Computed values

crystal; system; functional; remark; Ta 4f7/2 binding energy shift relative to the substrate peak [eV]
distorted cubic TaN(100) without adsorbates; "surface Ta atom (bonded to 5 N, and to C of the adsorbate; 0.6 Å below the adsorbate-free surface's top heavy atom; one of 2 alike) beside intact adsorbed acetylacetone (enol), at a coverage of 0.65/nm²"; PBEsol ΔSCF on r²SCAN+rVV10 geometries; "its lab check passed, but had no case like this; the thin slab distorts; the surface is metastable, as it has a lower form; the slab is probably too thin, so it may be 0.4 eV off; at best metastable, as a reacted form is lower"; -0.29